4H-SiC(11-20):H, reaction H* + H* → H2(g) (recombinative desorption) at two bonded surface atoms (Si-H and C-H), periodic surface cell, 1.07 nm² by transition-state theory on r2SCAN+rVV10 (remark: this method missed its lab check on barriers) -> log k (base 10, s⁻¹), 1100 °C 1.2, log k (base 10, s⁻¹), 1350 °C 3.2, log k (base 10, s⁻¹), 1600 °C 4.6
clean Si(001)-2×1, reaction BH3(g) → BH2* + H* (dissociative adsorption) at the two atoms of one dimer (bare Ge and bare Ge), 2.36 nm² cell by transition-state theory on RPBE//r2SCAN+rVV10 (remark: r2SCAN+rVV10 missed its lab check on barriers) -> lg(k/s⁻¹), adsorbed state → TS, at 400 °C 12.1
clean (110) surface of AlAs, reaction Sn (adatom) + Al (top layer) → Sn (top layer) + Al (adatom) (an adatom's exchange into the top layer), periodic surface cell, 1.36 nm² by transition-state theory on RPBE//r2SCAN+rVV10 (remark: not checked against measurements; a structure isn't fully relaxed) -> log k (base 10, s⁻¹), 400 °C 2.5, log k (base 10, s⁻¹), 550 °C 4.4, log k (base 10, s⁻¹), 700 °C 5.7
H-terminated Si(110) except at the reaction site, reaction SbH3(g) → SbH2* + H* (dissociative adsorption) at two bonded surface atoms (bare Si and bare Si), periodic surface cell, 1.25 nm² by transition-state theory on HSE06-D3(BJ)//r2SCAN+rVV10 (remark: r2SCAN+rVV10 missed its lab check on barriers) -> lg(k/s⁻¹), adsorbed state → TS, at 1000 °C 11.6
(0001) surface of β-Si3N4 terminated by NH2 (6.0 nm⁻²) and NH (6.0 nm⁻²), etch step (*N)2(*NH)Si(OH) + HF(g) + H2O(g) → (*N)2(*NH)SiF + H2O(g) + H2O(g) (HF replacing OH, with H2O as the proton's relay), supercell cross-section 1.50 nm² by transition-state theory on RPBE//r2SCAN+rVV10 (remark: r2SCAN+rVV10 missed its lab check on barriers; a higher saddle may lie on the way) -> log₁₀[k(25 °C)/s⁻¹] for reaction from the adsorbed complex -21.9, log₁₀[k(250 °C)/s⁻¹] for reaction from the adsorbed complex -7.6, log₁₀[k(600 °C)/s⁻¹] for reaction from the adsorbed complex -0.1
(2×1) Ge(100) with Cl on every dimer atom, one each, etch step (*Ge)2GeCl2 + Cl(g) → (*Ge)GeCl3 + *Ge• (Cl• breaking the Ge-Ge back bond; once the site has reacted with 1 Cl2), 1.28 nm^2 surface supercell by transition-state theory on HSE06-D3(BJ)//r2SCAN+rVV10 with a ωB97M-V cluster correction (remark: r2SCAN+rVV10 missed its lab check on barriers; includes the strain of a crowded layer; semilocal DFT tends to lower or remove radicals' barriers; the path was followed in a higher electronic state) -> log10 of the rate coefficient in s⁻¹ for crossing the activation barrier from the adsorbed state, 25 °C 7.9, log10 of the rate coefficient in s⁻¹ for crossing the activation barrier from the adsorbed state, 250 °C 9.5, log10 of the rate coefficient in s⁻¹ for crossing the activation barrier from the adsorbed state, 600 °C 10.3
OH-terminated α-cristobalite SiO2(101), 4.9 single SiOH/nm², reaction O-Si(nPr)(OMe)2* + H2O → O-Si(nPr)(OH)(OMe)* + MeOH (co-reactant's ligand exchange; following O-H* + Si(nPr)(OMe)3 → O-Si(nPr)(OMe)2* + MeOH; the grafted Si is bonded to one O of the surface), periodic surface cell, 1.63 nm² by transition-state theory on rev-vdW-DF2//r2SCAN+rVV10 (remark: r2SCAN+rVV10 missed its lab check on barriers; a higher saddle may lie on the way) -> lg(k/s⁻¹), adsorbed state → TS, at 300 °C 1.2, lg(k/s⁻¹), adsorbed state → TS, at 400 °C 2.7
bare monoclinic ZrO2(-111), ligand transfer O* + Hacnac → O-H* + acnac* (acnac = 4-iminopent-2-en-2-olate), which hands acnac to a top Zr atom (originally bonded to 6 O), 1.33 nm² cell by transition-state theory on r2SCAN+rVV10 (remark: not checked against measurements; the barrier may be largely the molecule's release from another site) -> log10 of the rate coefficient in s⁻¹ for crossing the activation barrier from the adsorbed state, 150 °C 9.3, log10 of the rate coefficient in s⁻¹ for crossing the activation barrier from the adsorbed state, 250 °C 10.0, log10 of the rate coefficient in s⁻¹ for crossing the activation barrier from the adsorbed state, 350 °C 10.4
hydroxylated (0001) surface of α-Al2O3 with a bridging OH density of 15.3 nm⁻², reaction O-HfCl3* + H2O → O-HfCl2(OH)* + HCl (co-reactant's ligand exchange; following O-H* + HfCl4 → O-HfCl3* + HCl; the grafted Hf is bonded to one O and two OH of the surface), periodic surface cell, 1.37 nm² by transition-state theory on rev-vdW-DF2//r2SCAN+rVV10 (remark: r2SCAN+rVV10 missed its lab check on barriers; the products lie above the transition state) -> lg(k/s⁻¹), adsorbed state → TS, at 300 °C 8.3, lg(k/s⁻¹), adsorbed state → TS, at 400 °C 9.0